ωB97M-V//r2SCAN+rVV10 predicts that the reaction Ni* + CO(g) → Ni(CO)* at a top Ni atom (originally bonded to 5 Cl) on NiCl$_2$(10$\bar{1}$4) (1.44 nm² cell) (remark: not checked against measurements) has a reaction energy of the ligand's uptake of -0.44 eV.
RPBE//r2SCAN+rVV10 predicts that the reaction Hf* + F* + Sn(acac)2(g) → Hf(acac)* + SnF(acac)(g) at a top Hf atom (originally bonded to already come out onto the surface, 6.3 Å from its site, and has 6 F) on fluorinated monoclinic HfO$_2$($\bar{1}$11) surface at a F coverage of 18.3 nm⁻² (in a rebuilt form of the surface, 1.31 nm² cell) (remark: not checked against measurements; the surface has many rebuilt forms, and lower ones may exist; the surface is metastable, as it has a lower form) has a reaction energy of the ligand's uptake of -0.11 eV.
r2SCAN+rVV10 predicts that the reaction Sc* + F* + CH3OH(g) → Sc(OCH3)* + HF(g) at a top Sc atom (originally bonded to 5 F) on ScF$_3$(100), fivefold site (1.62 nm² cell) (remark: not checked against measurements) has a reaction energy of the ligand's uptake of 0.32 eV.
RPBE//r2SCAN+rVV10 gives the reaction Al(Me2amd)* + F* + H(Me2amd)(g) → Al(Me2amd)2* + HF(g) (Me2amd = N,N'-dimethylacetamidinate) at a top Al atom (originally bonded to 3 O and 3 F) on fluorinated α-Al$_2$O$_3$(0001), θ(F) = 15.3 nm⁻² (1.37 nm² cell) (remark: not checked against measurements) a reaction energy of the ligand's uptake of 1.08 eV.
ωB97M-V//r2SCAN+rVV10 gives the reaction Al* + F* + Hhfac(g) → Al(hfac)* + HF(g) at a top Al atom (originally bonded to 4 F and 2 O) on non-crystalline AlOF (in a rebuilt form of the surface, 1.39 nm² cell) (remark: not checked against measurements; a state may be metastable; one site of one small amorphous model) a reaction energy of the ligand's uptake of -0.43 eV.
ωB97M-V//r2SCAN+rVV10 predicts that the reaction Sn* + F* + Si(CH3)3(OCH3)(g) → Sn(OCH3)* + SiF(CH3)3(g) at a top Sn atom (originally bonded to 6 F) on SnF$_4$(001) (1.65 nm² cell) (remark: not checked against measurements) has a reaction energy of the ligand's uptake of -0.48 eV.
r2SCAN+rVV10 predicts that the reaction Zr(C2H5)2* + F* + C2H6(g) → Zr(C2H5)3* + HF(g) at a top Zr atom (originally bonded to 6 F) on β-ZrF4(100) (1.54 nm² cell) (remark: not checked against measurements) has a reaction energy of the ligand's uptake of 3.70 eV.
HSE06-D3(BJ)//r2SCAN+rVV10 predicts that the reaction Zn* + CH3CN(g) → Zn(CH3CN)* at a top Zn atom (originally bonded to 4 F and 1 O) on fluorinated wurtzite ZnO(10-10), with 11.9 F per nm² (1.34 nm² cell) (remark: not checked against measurements; the surface is metastable, as it has a lower form) has a reaction energy of the ligand's uptake of -0.88 eV.
rev-vdW-DF2//r2SCAN+rVV10 predicts that the reaction Hf(CF3COO)3* + CF3COOH(g) → Hf(CF3COO)4* + H* (on O) at a top Hf atom (originally bonded to 6 O) on bare monoclinic HfO2(-111) (1.31 nm² cell) (remark: not checked against measurements; a state may be metastable) has a reaction energy of the ligand's uptake of -0.79 eV.
r2SCAN+rVV10 predicts that the reaction Al(acac)* + F* + Sn(acac)2(g) → Al(acac)2* + SnF(acac)(g) at a top Al atom (originally bonded to 5 F) on fivefold-coordinated site on the α-AlF$_3$ (01$\bar{1}$2) surface (1.92 nm² cell) (remark: not checked against measurements; a state may be metastable) has a reaction energy of the ligand's uptake of 0.10 eV.
HSE06-D3(BJ)//r2SCAN+rVV10 predicts that the reaction Mg* + PMe3(g) → Mg(PMe3)* at a top Mg atom (originally bonded to 5 Cl) on MgCl$_2$(10$\bar{1}$4) (1.56 nm² cell) (remark: not checked against measurements) has a reaction energy of the ligand's uptake of -1.22 eV.
r2SCAN+rVV10 predicts that the reaction Hf* + F* + CH3OH(g) → Hf(OCH3)* + HF(g) at a top Hf atom (originally bonded to 6 F) on HfF$_4$(100) (1.52 nm² cell) (remark: not checked against measurements) has a reaction energy of the ligand's uptake of -0.04 eV.
RPBE//r2SCAN+rVV10 gives the reaction Fe(PMe3)* + PMe3(g) → Fe(PMe3)2* at a top Fe atom (originally bonded to 5 Cl) on FeCl2(10-14) (1.50 nm² cell) (remark: not checked against measurements; its electronic state is in doubt) a reaction energy of the ligand's uptake of 0.39 eV.
RPBE//r2SCAN+rVV10 predicts that the reaction Ga* + F* + Hhfac(g) → Ga(hfac)* + HF(g) at a top Ga atom (originally bonded to 5 F) on GaF$_3$(01$\bar{1}$2), fivefold site (2.01 nm² cell) (remark: not checked against measurements) has a reaction energy of the ligand's uptake of 0.67 eV.
ωB97M-V//r2SCAN+rVV10 gives the reaction Si* + F* + C2H6(g) → Si(C2H5)* + HF(g) at a top Si atom (originally bonded to 3 O and 1 F) on crystalline SiO$_2$ in the α-cristobalite form, (101) face, with 4.9 F atoms/nm² (1.63 nm² cell) (remark: not checked against measurements) a reaction energy of the ligand's uptake of 1.33 eV.
rev-vdW-DF2//r2SCAN+rVV10 predicts that the reaction Zn* + NH3(g) → Zn(NH3)* at a top Zn atom (originally bonded to 5 F) on ZnF$_2$(110) (1.65 nm² cell) (remark: not checked against measurements) has a reaction energy of the ligand's uptake of -1.49 eV.
HSE06-D3(BJ)//r2SCAN+rVV10 predicts that the reaction Zr(CH3)* + F* + CH4(g) → Zr(CH3)2* + HF(g) at a top Zr atom (originally bonded to 6 F) on β-ZrF4(-111) (1.80 nm² cell) (remark: not checked against measurements) has a reaction energy of the ligand's uptake of 2.65 eV.
r2SCAN+rVV10 predicts that the reaction Co* + Cl* + C2H6(g) → Co(C2H5)* + HCl(g) at a top Co atom (originally bonded to 5 Cl) on CoCl$_2$(10$\bar{1}$4) (1.49 nm² cell) (remark: not checked against measurements; another spin state is close in energy; its electronic state is in doubt) has a reaction energy of the ligand's uptake of 2.43 eV.
rev-vdW-DF2//r2SCAN+rVV10 gives the reaction Zr* + F* + HCOOH(g) → Zr(HCOO)* + HF(g) at a top Zr atom (originally bonded to already come out onto the surface, 6.4 Å from its site, and has 6 F) on fluorinated monoclinic ZrO$_2$($\bar{1}$11) surface at a F coverage of 18.0 nm⁻² (in a rebuilt form of the surface, 1.33 nm² cell) (remark: not checked against measurements; includes a rearrangement of the surface; the surface has many rebuilt forms, and lower ones may exist; the surface is metastable, as it has a lower form) a reaction energy of the ligand's uptake of -0.08 eV.
ωB97M-V//r2SCAN+rVV10 gives the reaction In* + F* + Al(CH3)3(g) → In(CH3)* + AlF(CH3)2(g) at a top In atom (originally bonded to 3 O and 3 F) on fluorinated bixbyite In$_2$O$_3$(111) with 3.4 F/nm² (1.78 nm² cell) (remark: not checked against measurements; a state may be metastable) a reaction energy of the ligand's uptake of -0.13 eV.
RPBE//r2SCAN+rVV10 predicts that the reaction Ga* + F* + SiI4(g) → GaI* + SiFI3(g) at a top Ga atom (originally bonded to 3 F and 2 O) on β-Ga$_2$O$_3$(010) slab with a fluorinated surface holding 11.6 F per nm² (1.37 nm² cell) (remark: not checked against measurements; the surface is metastable, as it has a lower form) has a reaction energy of the ligand's uptake of -0.97 eV.
RPBE//r2SCAN+rVV10 gives the reaction Ti* + F* + HCl(g) → TiCl* + HF(g) at a top Ti atom (originally bonded to 4 O and 2 F) on fluorinated anatase TiO$_2$(101) at 10.3 F/nm² (1.16 nm² cell) (remark: not checked against measurements) a reaction energy of the ligand's uptake of 0.31 eV.
RPBE//r2SCAN+rVV10 predicts that the reaction La* + F* + Hacac(g) → La(acac)* + HF(g) at a top La atom (originally bonded to 9 F) on LaF$_3$(0001) (1.33 nm² cell) (remark: not checked against measurements) has a reaction energy of the ligand's uptake of 0.73 eV.
rev-vdW-DF2//r2SCAN+rVV10 gives the reaction Sr* + F* + Hacac(g) → Sr(acac)* + HF(g) at a top Sr atom (originally bonded to 7 F) on SrF$_2$(111) (1.29 nm² cell) (remark: not checked against measurements) a reaction energy of the ligand's uptake of 0.54 eV.
rev-vdW-DF2//r2SCAN+rVV10 gives the reaction La* + TMEDA(g) → La(TMEDA)* (TMEDA = tetramethylethylenediamine) at a top La atom (originally bonded to 8 Cl) on LaCl$_3$(10$\bar{1}$0) (1.96 nm² cell) (remark: not checked against measurements; a state may be metastable) a reaction energy of the ligand's uptake of -1.08 eV.